1. CdSiN2 in R3m: PBE mean atomic volume 12 Å3/atom
2. SnSi3O8 in Cmmm, +2% biaxial strain in the (001) plane: PBE longest O–X distance (X = first-shell neighbor) 2.219 Å, perpendicular strain ε_⊥ along the (001) normal -1.048 %